Simulation summary

When Ga5InP3Sb2As (Pm) is calculated with GGA-PBEsol, the mass per unit volume is 5.042 g/cm3, the average distance from each atom to its closest neighbor is 2.426 angstrom, the length of lattice vector a is 7.073 angstrom, the unit-cell parameter b is 4.079 angstrom, the c is 9.985 angstrom and the conventional unit-cell parameter β is 90.10 deg.
We ran SevenNet-l3i5 (machine-learned potential) on Hg4Sn2Cd2Te7S (I4/mmm) and found that its Voigt–Reuss–Hill shear modulus is 18.24 GPa, its VRH Young's modulus is 48.26 GPa and its highest Gamma-point phonon wavenumber of the calculated cell is 167.7 cm^-1.
When Ta_Hf in D023 Al3Hf (1 of 10 replaced) is calculated with LDA, the D(E) averaged from about 0.4 eV below to about 0.4 eV above E_F is 0.282 states/eV per atom.
We ran WC on Pt3Cu2La (Cmmm) (remark: doubtful: it includes the strain energy of another functional's geometry) and found that its energy of mixing ΔE_mix (reference states: LaCu5 and LaPt5, both in space group P6/mmm) is -125.9 meV atom⁻¹.
We ran HSE on GeSb2Te4 (R3m) (remark: doubtful: the step to a band edge, which was taken from another method's bands, may not hold here) and found that its calculated bandgap energy is 0.35 eV.
We ran GGA-PBEsol on Zr_Ge^{0} in ZrGeO4 (Cmmm) (24-atom supercell, elemental reference states) and found that its defect formation enthalpy ΔH_f is -5.11 eV.
When the (010) surface of HfNbAl6 (C2/m) (3.9 Å film) is calculated with GGA-PBE, the specific surface energy is 1.84 J/m2.
When As_Ge (next to 1 Ge and 3 Si) in Ge3Si (P63mc) (-1.6% (0001) epitaxial strain, dopant fraction 1/24) is calculated with GGA-PBEsol (remark: doubtful), the total spin magnetic moment of the cell is 0.351 μ_B and the largest single-site spin moment (m_max) is 0.013 μ_B.
We ran optB88-vdW on V_W^{0} in TaWO4 (P-421m) (cell size N_atoms = 24) and found that its D(E) averaged from about 0.4 eV below to about 0.4 eV above E_F is 0.330 states/eV per atom.
When Pt_Au in Au (Fm-3m) (1 of 27 replaced) is calculated with GGA-PBEsol (remark: doubtful), the D(E) averaged from about 0.4 eV below to about 0.4 eV above E_F is 0.248 states/eV per atom.
When Cd_Ag in Ag2ReCl6 (R-3) (25% Cd-doped) is calculated with LDA, the total spin magnetic moment of the cell is 5 μ_B and the largest single-site spin moment (m_max) is 1.777 μ_B.
When PtPdS2 (Pmm2) is calculated with GGA-PBEsol, the cell volume per atom is 18.3 A^3/atom.
When HfZr2N3 (Immm) is calculated with GGA-PBEsol, the cell volume per atom is 11.6 A^3/atom.
We ran r²SCAN on alpha-KBH4 (F-43m) and found that its calculated E_g (direct) is 6.800 eV.
We ran r2SCAN+D3(BJ) on a freestanding sheet of Ga2TeSe (R3m) (2-layer) (remark: doubtful) and found that its ionization potential is 5.04 eV.
We ran GGA-PBEsol on the (100) surface of Nb2AsP (Pmm2) (8.4 Å film) and found that its workfunction is 4.65 eV.
We ran EAM (force field) on the (111) surface of bcc Fe (Im-3m) (4.0 Å film) and found that its specific surface energy is 2.01 J/m2. When Fe (δ, Im-3m) is measured, the mean surface energy is 2.08 J/m² (polycrystal).
When a neutral Bi vacancy in a sheet of BiSbSe3 (20-atom cell) is calculated with GGA-PBE (remark: doubtful), the workfunction is 5.95 eV.
When Zr2HfCN2 (P-3m1) is calculated with GGA-PBEsol, the D(E) averaged from about 0.4 eV below to about 0.4 eV above E_F is 0.290 states/eV per atom.
When S_Pb^{0} in galena (PbS) (32-atom supercell, Pb-rich conditions) is calculated with GGA-PBEsol (remark: doubtful: it includes the strain energy of another functional's geometry), the defect formation enthalpy ΔH_f is 4.03 eV.
We ran PET-MAD-S 1.6+D3(BJ) (machine-learned potential) on Sn_Al (4-fold site) in Al3ScC3 (P63/mmc) (1 of 24 replaced) and found that its ΔE_sub is 2.19 eV.
We ran r2SCAN+rVV10 on Mo_i^{0} in MoWS4 (P-3m1) (cell size N_atoms = 48) (remark: doubtful: the moment doesn't fit the electron count, so bands are partly filled on this k-mesh) and found that its total spin magnetic moment of the cell is 0.875 μ_B and its largest single-site spin moment (m_max) is 0.263 μ_B.
When the PdPtSi2(010) surface (Pmc21) (6.1 Å thick) is calculated with GGA-PBE, the workfunction is 4.90 eV.
We ran PET-OMAD-S+D3(BJ) (machine-learned potential) on In2GaAsSb2 (Imm2) and found that its cell volume per atom is 29.2 A^3/atom.
When FeCo3Ni4B4 (Amm2) is calculated with r²SCAN, the E_f is -0.23 eV atom⁻¹.
When the Zr3CN2(001) surface (Immm) (9.9 Å thick) is calculated with GGA-PBE, the workfunction is 2.59 eV.
When Zn2Li2AsP (P-4m2) is calculated with PBEsol+D3, the highest Gamma-point phonon wavenumber of the calculated cell is 419.4 cm^-1 and the energy of mixing ΔE_mix (reference states: LiZnP and LiZnAs, both in space group F-43m) is 4.508 meV atom⁻¹.
We ran GGA-PBE on a (11-20)-cut slab of HgCdTe2 (roughly 7 Å in thickness, a {110} face of the cubic parent, outermost tellurium substituted with selenium) and found that its electron affinity is 4.69 eV.
When NbMo3Se8 (Pmm2) is calculated with GFN1-xTB (tight binding) (remark: doubtful: it relaxed to a cell whose proportions differ from the given one's by over 8%), the D(E) averaged from about 0.4 eV below to about 0.4 eV above E_F is 0.318 states/eV per atom.
We ran MACE-MPA-0 (machine-learned potential) on a freestanding sheet of MoSnS4 (Cm) (1 ML) (remark: doubtful: it includes the strain energy of another functional's geometry) and found that its E_f is -0.31 eV atom⁻¹.
We ran GGA-PBEsol on YLu2ScO6 (R3) and found that its elastic stiffness c12 is 111.1 GPa, its elastic stiffness c13 is 69.04 GPa, its elastic stiffness c33 is 178.7 GPa, its elastic stiffness c44 is 62.69 GPa, its Poisson's ratio ν_H in the Hill approximation is 0.266 and its longitudinal sound speed in the polycrystalline material is 5.803 km/s.
We ran GGA-PBEsol on the (010) surface of Te2GeO6 (P21/c) (10.3 Å film) and found that its specific surface energy is 0.79 J/m2.